r2SCAN with HSE06 band edges predicts that C on In's site in InAlP2 [P-4m2] (with the pure elements as reservoirs) (remark: not checked against measurements) has a formation energy with Fermi level in mid gap of 4.81 eV and a most stable charge with Fermi level in mid gap of 1 e.